DFT results

Ti$_{2}$Se$_{2}$STe (P3m1, no. 156) | PBE+D3(BJ) | lattice constant a 3.439 Å | cell parameter along the c axis 12.58 Å | density ρ 5.326 g/cm3 | mean NN distance 2.545 Å | shortest S–neighbor distance in the first coordination shell 2.426 Å | longest S–neighbour distance in the first coordination sphere 2.426 Å
HgCd$_{3}$S$_{3}$Se (P3m1, no. 156) | SCAN (remark: doubtful: it includes the strain energy of another functional's geometry) | E$_{form}$ -0.62 eV atom⁻¹
PbSnTi$_{2}$O$_{6}$ (P4/mmm, no. 123), on the lattice of PbSnZr2O6 | optB88-vdW (remark: doubtful) | hole conductivity effective mass (directional harmonic mean) 0.513 m0
PbCaVO$_{4}$ (I4mm, no. 107) | GGA-PBE | total magnetic moment per atom 0.13 μB per atom
indium monobismuthide (P4/nmm, no. 129) | GGA-PBEsol | near-Fermi-level density of states (DOS, window half-width ≈ 0.2 eV) 0.281 states/eV per atom | avg. Fermi velocity v$_{F}$ 6.708 10⁵ m/s
CdHgS$_{2}$ (Cm, no. 8) | HSE06@PBE | calculated E$_{g}$ 1.17 eV
MoReSe$_{4}$ (P$\bar{6}$m2, no. 187), at 4.5 GPa | r2SCAN+D3(BJ) | lattice constant a 3.255 Å | cell parameter along the c axis 12.32 Å | density ρ 8.786 g/cm3 | mean NN distance 2.505 Å | shortest Mo–neighbor distance in the first coordination shell 2.511 Å | longest Mo–neighbour distance in the first coordination sphere 2.511 Å
rock-salt strontium sulphide | GGA-PBE (remark: without LO-TO splitting) | highest Γ-point phonon frequency 173 cm⁻¹ [expt.: zone-centre TO phonon = 194 cm⁻¹ (NaCl type)]
Sc2InN3 (P-3m1), at 4.5 GPa | GGA-PBEsol | hole conductivity effective mass (directional harmonic mean) 0.404 m0
Al$_{5}$PAs$_{3}$Sb (R3m, no. 160) | r²SCAN | calculated E$_{g}$ 0.77 eV
ZrTiNbN$_{3}$ (Imm2, no. 44), +0.8% biaxial strain in the (001) plane | RPBE | near-Fermi-level density of states (DOS, window half-width ≈ 0.2 eV) 0.422 states/eV per atom | energy difference ΔE with respect to the unstrained lattice 2.285 meV atom⁻¹ | mean in-plane normal stress in the tension-positive convention 3.735 GPa
In3GaTeSe3 (P3m1) | PBEsol+D3(BJ) (remark: doubtful: the gap is so narrow that the bands may be inverted) | hole conductivity effective mass (directional harmonic mean) 0.086 m0
VPt3Se8 (P2/m) | LDA | total magnetic moment per atom 0.12 μB per atom
ZrWN2 (Imm2) | AM05 (remark: doubtful) | near-Fermi-level density of states (DOS, window half-width ≈ 0.2 eV) 0.047 states/eV per atom
Sr3Ti2SnO9 (P4/mmm), -1.6% uniaxial strain along [001] | GGA-PBE | m$_{e}$* 0.62 m0
Al$_{4}$Te$_{2}$SeS (P3m1, no. 156), +1.6% biaxial strain in the (0001) plane, other dimensions held | PBE+D3(BJ) (remark: without LO-TO splitting) | highest Γ-point phonon frequency 448 cm⁻¹
Ti$_{2}$Sn$_{3}$O$_{10}$ (Cmm2, no. 35) | GGA-PBE | volume 11.8 Å³/atom
TaNbN2 (Imm2) | GGA-PBEsol (remark: without LO-TO splitting) | highest Γ-point phonon frequency 595 cm⁻¹
TiSnS$_{4}$, nanosheet | LDA | vacuum work function 6.45 eV
CdHgZnSe3 (P3m1) | GGA-PBE (remark: doubtful: the pseudopotential, basis or grid may have caused an error) | softest optical mode frequency at q = 0 (negative if unstable) -41.54 cm⁻¹
Ge$_{3}$Sn (P$\bar{4}$m2, no. 115) | PET-MAD-S 1.6 (machine-learned potential) | volume 26.0 Å³/atom
Zn3PbTe4 (P63mc) | r²SCAN | hole conductivity effective mass (directional harmonic mean) 0.577 m0
BaAl$_{2}$TiO$_{6}$ (R32, no. 155) | GGA-PBEsol | volume 10.8 Å³/atom
germanium(II) oxide (P4/nmm, no. 129), at 1.5 GPa | r2SCAN+rVV10 | volume change -2.909 %
Hf$_{3}$ZrCAs$_{3}$ (Amm2, no. 38) | GGA-PBEsol | near-Fermi-level density of states (DOS, window half-width ≈ 0.2 eV) 0.379 states/eV per atom
LiHg$_{2}$Al$_{2}$ (P4/nmm, no. 129) | PET-OMAD-S (machine-learned potential) (remark: without LO-TO splitting) | highest Γ-point phonon frequency 338 cm⁻¹
MgCu2ZrO4 (P-6m2) | rigid-ion Morse (force field) | C$_{44}$ 57.80 GPa
ScGaN$_{2}$ (P3m1, no. 156) | PW91 | m$_{e}$* 0.25 m0
SnSiGe$_{2}$ (Pmm2, no. 25) | r2SCAN0 (remark: doubtful: the step to a band edge, which was taken from another method's bands, may not hold here) | calculated E$_{g}$ 1.26 eV
InAl$_{2}$P$_{3}$ (I$\bar{4}$m2, no. 119) | GFN1-xTB (tight binding) | C$_{44}$ 39.92 GPa | ν (Hill average) 0.306 | calculated Vickers hardness (empirical relation) 4.728 GPa | v$_{L}$ (polycrystal) 5.977 km s⁻¹ | shear sound speed (polycrystalline) 3.159 km s⁻¹ | Debye temperature Θ$_{D}$ from the average sound velocity 369.3 K
Mg3Zn3TeS2Se3 (P31m) | PET-OMat-S (machine-learned potential) | C$_{44}$ 16.66 GPa | ν (Hill average) 0.324 | v$_{L}$ (polycrystal) 4.467 km s⁻¹ | shear sound speed (polycrystalline) 2.277 km s⁻¹ | Debye temperature Θ$_{D}$ from the average sound velocity 259.8 K
GaNbC$_{2}$ (P3m1, no. 156) | PET-OMAD-S (machine-learned potential) | G$_{Hill}$ 46.73 GPa | VRH Young's modulus 127.4 GPa | C$_{11}$ 243.4 GPa | C$_{12}$ 142.2 GPa | C$_{13}$ 102.9 GPa | C$_{33}$ 221.2 GPa